First-principles data

RbLaTl2I6 in R3, In substituting for Tl (site 1 of 2), 1 in 6 by PBEsol+D3(BJ) (remark: doubtful: it includes the strain energy of another functional's geometry) -> substitution energy E_sub 0.37 eV